We ran r²SCAN+rVV10 on β-Ta₂N(112̄1̄) on an InSe(0001) [P6̄m2] substrate (remark: this method failed a lab check: work of separation) and found that its ideal work of separation is 1.53 J/m^2.

We ran r²SCAN on a-SiO₂/largely crystalline HfO₂ with a mixed PO_x–ZrO_x layer (75% P, 25% Zr) (remark: a learned potential made the glass) and found that its threshold voltage shift is -0.471 V, its extra thickness is 3.616 angstrom and its energy per cation with respect to the bulk crystalline oxide is -0.534 eV.

We ran r²SCAN+rVV10 on body-centered tetragonal In(110) on a trigonal Si₃N₄(101̄0) substrate and found that its shortest film–substrate distance is 2.09 angstrom and its interface dipole barrier is -0.71 eV.

We ran r²SCAN with hybrid band edges on amorphous Zr0.9Ga0.1O1.95 on GaP (remark: a learned potential made the glass; this method failed its lab check) and found that its conduction band offset (CBO, barrier for electrons) is 0.969 eV and its valence band offset (VBO, barrier for holes) is 2.44 eV.

We ran r²SCAN+rVV10 with HSE06 band edges on I41/amd HfSiO4(101) on P-3m1 MgO2H2(0001) and found that its valence band step from MgO₂H₂ to HfSiO₄ is 1.12 eV and its conduction band step from MgO₂H₂ to HfSiO₄ is 1.86 eV.

When hexagonal BN(0001) on a bcc Mo(111) substrate is calculated with r²SCAN+rVV10 (remark: this method missed its lab check), the electronic contribution to the film's out-of-plane dielectric constant is 2.73.

When the Ba(110)/tetragonal zirconia-structured ZrO₂(001) interface is calculated with r²SCAN+rVV10, the film–substrate separation is 2.04 angstrom.

We ran r²SCAN+rVV10 on hexagonal TaS₂(0001) on a cubic BaSe(100) substrate and found that its shortest film–substrate distance is 3.26 angstrom and its interface dipole barrier is 1.52 eV.

We ran r²SCAN on a crystalline Ni₃Pd/HfO₂ stack, with 2 O/nm² at the interface (remark: a learned potential made the glass) and found that its work function of the metal surface exposed by separating the interface is 5.412 eV and its unrelaxed W_sep is 1.858 J/m^2.

We ran r²SCAN+rVV10 on rhombohedral Bi₃Se₄(0001) on a hexagonal Mg(0001) substrate and found that its ideal work of separation is 1.52 J/m^2, its shortest film–substrate distance is 2.51 angstrom and its work function of Bi₃Se₄ minus that of Mg is 0.75 eV.

When the interface of AlAs₀.₆₈₇₅Sb₀.₃₁₂₅ with In₀.₁₈₇₅Al₀.₈₁₂₅As, strained to GaAs (001) is calculated with HSE06+SOC, the conduction band step from AlAs₀.₆₈₇₅Sb₀.₃₁₂₅ to In₀.₁₈₇₅Al₀.₈₁₂₅As is 0.099 eV, the valence band step from In₀.₁₈₇₅Al₀.₈₁₂₅As to AlAs₀.₆₈₇₅Sb₀.₃₁₂₅ is 0.459 eV, the calculated band gap of AlAs₀.₆₈₇₅Sb₀.₃₁₂₅ is 1.289 eV and the calculated band gap of In₀.₁₈₇₅Al₀.₈₁₂₅As is 1.848 eV.

We ran r²SCAN+rVV10 with HSE06 band edges on InSe(0001) [P6₃/mmc]/grossite CaAl₄O₇(100) and found that its valence band step from CaAl₄O₇ to InSe is 1.40 eV and its conduction band step from CaAl₄O₇ to InSe is -3.35 eV.

We ran r²SCAN+rVV10 on the Ir(111)/Si-terminated RuSi(111) interface (remark: this method failed its lab check) and found that its ideal work of separation is 4.23 J/m^2, its work of adhesion Wad (at most 2γ_metal) is 4.23 J/m^2 and its θc is 63 deg.

We ran r²SCAN+rVV10 with HSE06 band edges on monoclinic As₂Se₃(010) covered by hexagonal Hf(101̄1) (remark: this method failed a lab check: a barrier's change between two metals on one substrate) and found that its electron injection barrier is 1.22 eV and its hole injection barrier is 0.75 eV.

When bcc Na(110) on an orthorhombic BaCO₃(100) substrate is calculated with r²SCAN+rVV10 (remark: this method failed a lab check: work of separation), the ideal work of separation is 0.43 J/m^2.

We ran r²SCAN on the ScSe/ZnO(101̄0) contact and found that its interfacial energy per unit area (γ_int) is -2.69 J/m^2.

When trigonal AgScSe₂(101̄0) on a PbFCl-type NdOCl(001) substrate is calculated with r²SCAN+rVV10, the ideal work of separation is 0.56 J/m^2, the shortest film–substrate distance is 2.63 angstrom and the interface dipole barrier is 0.26 eV.

We ran HSE06 on Pt substituting for Pd at the Pd(001)/GaAs(001) interface (1.56·10¹⁴ at./cm²) (remark: this method puts another site lower; an idealized interface; the same calculation in r2SCAN failed its lab check on Si and Ge) and found that its n-type Schottky barrier height is 0.82 eV and its p-type Schottky barrier height is 0.53 eV.

We ran r²SCAN+rVV10 on α-Ti₃AlC₂(0001) on a monoclinic GaTe(201̄) substrate (remark: this method failed a lab check: work of separation) and found that its ideal work of separation is 2.19 J/m^2.

When cubic PtSn₂(110) on a tetragonal PtS(110) substrate is calculated with r²SCAN+rVV10 (remark: this method failed a lab check: work of separation), the ideal work of separation is 1.32 J/m^2.

We ran r²SCAN+rVV10 on monolayer HfS2 on W(110) (remark: the sheet didn't stay whole) and found that its unrelaxed work of adhesion is 2.384 J/m^2, its vertical separation dz at the interface is 2.05 angstrom, its work function Φ of the contact is 4.936 eV and its vacuum level shift on adding the 2D layer is -0.110 eV.

We ran r²SCAN with HSE06 band edges on the PdIn/diamond(110) contact (remark: this method failed its lab check) and found that its electron injection barrier is 4.00 eV and its hole injection barrier is 1.29 eV.

When the interface between Zr₀.₉Sn₀.₁O₂ and 4H-SiC is calculated with r²SCAN with hybrid band edges (remark: a learned potential made the glass), the valence band offset (VBO, barrier for holes) is 1.714 eV.

We ran r²SCAN+rVV10 on cubic LaPt₂(110) on a monoclinic Ga₂Se₃(010) substrate (remark: this method failed a lab check: work of separation) and found that its ideal work of separation is 2.06 J/m^2.